crystal; space group; system; functional; remark; result
CuAg₂Mg; I4/mmm, tetragonal; biaxial ε_∥ = +1.2%, (110) plane; r2SCAN meta-GGA; -; lowest ω_opt(Γ) (< 0 if imaginary) 85.77 cm⁻¹
Al3B2P3As2; R3m; -; MACE-MPA-0 (machine-learned potential); -; volume 18 Å3/atom
Mo2Al3; C2/m; -; HISS; -; calculated bandgap energy 0.0 eV
Ga₂S₂Se; I4₁md, tetragonal; -; PET-OMAD-S (machine-learned potential); -; "G_Hill 19.52 GPa; modulus of elasticity (Hill average) 47.11 GPa; stiffness matrix element C11 63.27 GPa; stiffness matrix element C12 9.74 GPa; stiffness matrix element C13 11.87 GPa; stiffness matrix element C33 48.90 GPa"
ZnAuCa₄; P4/mmm, tetragonal; -; SG4; -; electronic density of states near the Fermi level (within about 0.2 eV) 0.883 states/eV per atom
PbFe₅; P3̄m1, trigonal; -; DFT (PBEsol); -; "stiffness matrix element C13 97.46 GPa; stiffness matrix element C33 209.5 GPa; stiffness matrix element C44 63.22 GPa; maximum site-projected spin moment 2.481 μ_B; Poisson's ratio (Voigt–Reuss–Hill average) 0.333; longitudinal sound speed in the polycrystalline material 4.730 km/s"
CdYCsI₆; P312, trigonal; -; HSE06 hybrid DFT; -; calculated minimum direct band gap 3.467 eV
H₆O₂ICl; R3m, rhombohedral; biaxial ε_∥ = -2%, (0001) plane; r2SCAN+D3(BJ); without LO-TO splitting; highest Γ-point phonon frequency 3028 cm⁻¹
Na2TiCl6; P-3m1; -; r2SCAN meta-GGA; -; harmonic average of the effective mass of holes over crystal directions 1.694 m_e
Au₆PdCd; I4/mmm, tetragonal; -; DFT-LDA; doubtful: it includes the strain energy of another functional's geometry; ΔH_f -0.1 eV/atom
NaK₂H₂F; Cm, monoclinic; biaxial ε_∥ = +1.2%, (001) plane; GW (G0W0 from r2SCAN); -; calculated bandgap energy 6.1 eV
SnZrTiS₂Se₄; Cm, monoclinic; -; r2SCAN+D3(BJ); -; largest normal-mode wavenumber at the simulation cell's Brillouin-zone center 326.3 cm⁻¹
CdNi2Si2; I4/mmm; -; DFT (PBEsol); -; lowest ω_opt(Γ) (< 0 if imaginary) 85.00 cm⁻¹
ordered Mg₀.₅Cd₀.₅S₀.₅Se₀.₅; R3m, rhombohedral; biaxial ε_∥ = -0.75%, (0001) plane; DFT (PBEsol); -; "lowest ω_opt(Γ) (< 0 if imaginary) 53.42 cm⁻¹; direction-averaged lattice contribution to the thermal conductivity at room temperature 8.096 W m-1 K-1; phonon thermal conductivity perpendicular to the c-axis at room temperature 8.791 W m-1 K-1; c-axis lattice thermal conductivity at room temperature 6.706 W m-1 K-1; directionally averaged lattice thermal conductivity at room temperature without isotope scattering 8.316 W m-1 K-1"
ordered Cd₀.₂₅Zn₀.₅Hg₀.₂₅Se₀.₂₅Te₀.₇₅; Cm, monoclinic; under biaxial strain of +2% in the (001) plane, other dimensions fixed; Stillinger-Weber (force field); -; lowest ω_opt(Γ) (< 0 if imaginary) 67.27 cm⁻¹
GaTi₃B₄; Pmmm, orthorhombic; -; DFT (PBEsol); -; compression modulus 208 GPa
beta1-Ni₃Si; -; uniaxial strain ∥ [110]: +2%, transverse dimensions constant; DFT (PBEsol); without LO-TO splitting; highest Γ-point phonon frequency 326 cm⁻¹
ordered Mo₀.₇₅W₀.₂₅Se₃; P1̄, triclinic; -; DFT-LDA; -; volume 21 Å3/atom
HgNa₂Rb₂P₂; R3̄m, rhombohedral; -; DFT (PBEsol); without LO-TO splitting; highest Γ-point phonon frequency 339 cm⁻¹
CuLuO₂; P6₃/mmc, hexagonal; biaxial ε_∥ = -1%, (101̄0) plane; r2SCAN+D3(BJ)-ATM; -; "lowest ω_opt(Γ) (< 0 if imaginary) 23.44 cm⁻¹; ⟨ε_∞⟩ 4.848; direction-averaged n(0) 2.202"
Pb₃Si₄; R3̄m, rhombohedral; -; HSE06 hybrid DFT; doubtful: it includes the strain energy of another functional's geometry; ΔH_f 0.4 eV/atom
ordered Cd₀.₅Zn₀.₅Se₀.₂₅S₀.₇₅; C2, monoclinic; -; r2SCAN meta-GGA; -; mean bond length between the Cd site and its 4 nearest neighbours 2.569 Å
MgAuZn2; I4/mmm; -; DFT (PBEsol); -; "stiffness matrix element C13 79.65 GPa; stiffness matrix element C33 118.7 GPa; stiffness matrix element C44 50.11 GPa; unscreened plasma energy averaged over polarisation directions 6.787 eV; in-plane Drude plasma frequency 7.353 eV; ħω_p,c 5.485 eV"
AlGa₂PAs₂; P3m1, trigonal; -; HSE06 hybrid DFT; -; lowest ω_opt(Γ) (< 0 if imaginary) 62.06 cm⁻¹
InAgAuSn; I4̄m2, tetragonal; -; r2SCAN-L; doubtful; Fermi-surface average of v_F 9.376 10⁵ m/s
WCaF₆; P312, trigonal; -; r2SCAN+SOC; -; calculated bandgap energy 0.0 eV
ordered In₀.₆Ga₀.₄Sb; R3m, rhombohedral; -; r2SCAN+SOC; doubtful: it includes the strain energy of another functional's geometry; ΔH_f -0.2 eV/atom
Al₂Mg₆Sr; P4/mmm, tetragonal; -; revTPSS; -; calculated bandgap energy 0.0 eV
In6AlP7; R3m; -; DFT (PBEsol); -; calculated minimum direct band gap 0.785 eV
ZrNiCuAl; P-6m2; -; r2SCAN meta-GGA; -; "ρ_ph(300 K) in the ab plane 37.59 μΩ-cm; c-axis electron-phonon resistivity at room temperature 148.2 μΩ-cm; EPC constant λ 0.533; electronic mean free path at room temperature 3.946 nm"
MoNiAl2; Fm-3m; +3% biaxial strain in the (001) plane, other dimensions held; HSE03; -; calculated bandgap energy 0.0 eV
ordered Cs₀.₂K₀.₄Na₀.₄H; C2/m, monoclinic; -; HSE12s+SOC; -; calculated minimum direct band gap 3.705 eV